Simulation summary

According to rev-vdW-DF2, NH_ads + O_ads -> OH_ads + N_ads on CoSi2(111) (Si-terminated) (remark: not checked against measurements; the surface itself rearranges) has a ΔEr (each adsorbed species calculated separately) of 0.37 eV.
At the optB88-vdW//rev-vdW-DF2 level, the reaction Ti(N(CH3)2)2NCl* → Ti(N(CH3)2)2N* + Cl* on N/Ti-terminated TiN(100) (remark: this method puts whole depositions too far uphill) shows a ΔEr (each adsorbed species calculated separately) of 0.59 eV.
According to HSE06-D3(BJ)//r2SCAN+rVV10, the reaction Mo(CO)6 → Mo(CO)5* + CO on a-HfO2 (6.7 OH/nm²) (cell footprint 1.19 nm²) (remark: not checked against measurements; one patch of a glass that a learned potential made) has a reaction energy from the separated reactants to the adsorbed products of -0.40 eV, an overall reaction energy, separated reactants to separated products of -0.12 eV and an E_des of the gaseous product of 0.28 eV.
At the RPBE//rev-vdW-DF2 level, the elementary step Al(CH3)2Cl* + RhF6* → Al(CH3)2ClF* + RhF5* on Al/Rh-terminated RhAl(110) (remark: this method puts whole depositions too far uphill) shows a ΔEr (each adsorbed species calculated separately) of -3.70 eV.
At the rev-vdW-DF2 level, CHC* → C2* + H* on Ru(0001) already carrying 11.8 × 10¹⁴ F adatoms/cm² (1.02 nm² of surface per periodic cell) (remark: not checked against measurements; the layer rearranges into a higher form than its reference, and a lower one may exist) shows a ΔEr (each adsorbed species calculated separately) of 1.53 eV.
At the rev-vdW-DF2 level, the surface reaction SiHF_ads → SiF_ads + H_ads on single-crystal Mo(321) (remark: not checked against measurements) shows a ΔEr (each adsorbed species calculated separately) of -0.48 eV.
According to rev-vdW-DF2, CH3Cl* dissociation to CH3* + Cl* on Si-terminated PtSi(011) (cell axes ordered b < a < c) (remark: not checked against measurements) has a ΔEr (each adsorbed species calculated separately) of -2.62 eV.
According to r2SCAN+rVV10//rev-vdW-DF2, the reaction CO* → C* + O* on Rh(111) (remark: not checked against measurements; the slab's lower magnetic state isn't used) has a ΔEr (each adsorbed species calculated separately) of 0.79 eV.